Simulation summary

Calculations on the (11-20) wurtzite AlP surface in P63mc (thickness t = 5.8 Å) with HSE06@PBE yield a computed band gap of 2.02 eV. When bulk AlP (adamantine, F-43m) is measured, the band gap is 2.41 eV (300 K).
Calculations on the (100) Sc2AlN3 surface in C2/m (thickness t = 9.2 Å) with LDA yield a computed band gap of 0.62 eV.
With GGA-PBEsol, we obtain for the (100) Ga2AlAs2Sb surface in Pmn21 (thickness t = 6.2 Å) (remark: doubtful: the gap is so narrow that the bands may be crossed or inverted) a computed band gap of 0.07 eV.
Calculations on rhombohedral BaTiO3 with r²SCAN yield a computed band gap of 2.68 eV. Measurements on BaTiO3 (tetragonal, P4mm) find a band gap of 3.3 eV.